Simulation summary

An ordered monolayer of the phosphonic acid C6H7O3P (R-PO(OH)2 → RPO3* + H2, R = phenyl) on clean Ir(111) (grafting density 3.93 molecules/nm², 2 per simulation cell) was studied in rev-vdW-DF2 (remark: this kind of calculation missed its lab check; such tilts were far too large), where its tail tilt ⟨θ⟩ from the surface normal equals 1 °.
Within rev-vdW-DF2, an ordered monolayer of the amine C18H39N (R-NH2 → RNH2*, R = octadecyl) on bare Ta(110) (3.72 molecules per nm², 2 per cell) (remark: this kind of calculation missed its lab check; such tilts were far too large) is found to have a tail tilt ⟨θ⟩ from the surface normal of 50 °.